Computed values

1. (1 0 0)-oriented SrO2 surface [Immm], 14.7 Å thick layer: r2SCAN+D3(BJ)-ATM CBM depth below vacuum 1.27 eV
2. (1 0 0)-oriented Ga2In3As5 surface [C2], 18.7 Å thick layer: PBEsol CBM depth below vacuum 3.84 eV
3. Sb6STe8, two-dimensional crystal: r2SCAN (remark: doubtful) CBM depth below vacuum 4.42 eV
4. (1 1 0)-oriented IrAgCs2Cl6 surface [Fm-3m], 14.2 Å thick layer: PBEsol CBM depth below vacuum 5.19 eV
5. MgTe [R-3m], two-dimensional crystal, 2-layer slab: HSE06+D3 CBM depth below vacuum 2.92 eV
6. InNiF6 [R-3], (10-10) surface, 5.8 Å film: HSE06 (remark: doubtful: this k-mesh is coarse for a metal) CBM depth below vacuum 7.97 eV
7. (0 0 1)-oriented CuRbTe3 surface [C2/c], 3.8 Å thick layer: r2SCAN+SOC CBM depth below vacuum 4.07 eV
8. (0 1 0)-oriented Ta2Se3 surface [P21/m], 5.0 Å thick layer: HSE06 CBM depth below vacuum 3.95 eV
9. (11-20)-oriented Al3InPAs3 surface [P3m1], 6.1 Å thick layer: r2SCAN+D3(BJ) CBM depth below vacuum 4.36 eV
10. CdI2-type VBr2 [P-3m1], sheet, 1 layer: LAK (remark: not the ground state) CBM depth below vacuum 2.77 eV
11. La2Si2O7 [C2/m], (110) surface, 5.7 Å film: r2SCAN+D4 CBM depth below vacuum 1.32 eV
12. (0 1 0)-oriented Bi2Te2Se surface [P21/m], 8.7 Å thick layer: SG4 CBM depth below vacuum 4.56 eV
13. hexagonal BaBr2 [P-62m], (10-10) surface, 14.6 Å film: PBEsol CBM depth below vacuum 2.59 eV
14. (0 1 0)-oriented KAs2 surface [C2/m], 10.9 Å thick layer: PBEsol CBM depth below vacuum 3.19 eV
15. (1 1 0)-oriented InSnAuSe3 surface [Cmcm], 11.5 Å thick layer: HISS+SOC CBM depth below vacuum 4.72 eV
16. LaYS3 [P21/m], (110) surface, 10.6 Å film: WC CBM depth below vacuum 4.38 eV